Computed values

DFT (r2SCAN) run on Ta2Ir5RuGe4 (space group I4/mmm), lattice fixed to that of Ta2Ir5RuSi4 finished: nearest-neighbor distance averaged over all atoms = 2.579 angstrom, average of the 13 shortest interatomic distances from the Ge site = 2.697 angstrom
DFT (PBEsol) run on Rb2MnF5 (space group P4/mmm), lattice fixed to that of Cs2MnF5 finished: nearest-neighbor distance averaged over all atoms = 2.209 angstrom, average of the 10 shortest interatomic distances from the Rb site = 3.110 angstrom
hybrid DFT (HSE06) run on SrAg2GeS4 (space group Pmn21), +3% biaxial strain in the (100) plane, other dimensions held finished: nearest-neighbor distance averaged over all atoms = 2.414 angstrom, shortest bond length from S to its first coordination sphere = 2.221 angstrom, maximum first-shell bond length around sulfur = 2.614 angstrom
DFT (r2SCAN) run on LaPdIn2Si (space group I4mm), sheared by +5.4% between the [001] and [100] axes finished: nearest-neighbor distance averaged over all atoms = 2.650 angstrom, shortest bond length from Si to its first coordination sphere = 2.322 angstrom, maximum first-shell bond length around silicon = 2.322 angstrom
DFT (r2SCAN) run on SrLaCuS3 (space group Cmcm), [010] axis strained by +1.6%, remaining dimensions unchanged finished: nearest-neighbor distance averaged over all atoms = 2.560 angstrom, shortest bond length from La to its first coordination sphere = 2.873 angstrom, maximum first-shell bond length around lanthanum = 2.896 angstrom
DFT (r2SCAN) run on MgCd4SSe4 (space group R3m), on the lattice of MgZn4SSe4 finished: nearest-neighbor distance averaged over all atoms = 2.433 angstrom, average of the 4 shortest interatomic distances from the Cd site = 2.469 angstrom
HSE06+D3 run on C2N2O6Se2 (space group C2/c), on the lattice of C2N2O6S2 finished: nearest-neighbor distance averaged over all atoms = 1.435 angstrom, average of the 2 shortest interatomic distances from the Se site = 1.585 angstrom
DFT (PBEsol) run on Co4NiCu5 (space group Cm), (100) in-plane biaxial strain of +2.4%, no out-of-plane cell relaxation finished: nearest-neighbor distance averaged over all atoms = 2.438 angstrom, shortest bond length from Ni to its first coordination sphere = 2.453 angstrom, maximum first-shell bond length around nickel = 2.572 angstrom